Simulation summary

crystal & space group & theory & result \\
\hline
SrPd$_{2}$Al$_{8}$ & C2/m & DFT-r2SCAN & DOS at the Fermi level 0.26 per eV per atom \\
LiBaTe$_{2}$ & P4/nmm & r2SCAN+rVV10 & real permittivity ε′ at 633 nm 1.7; imaginary permittivity ε″ at 633 nm 0.93 \\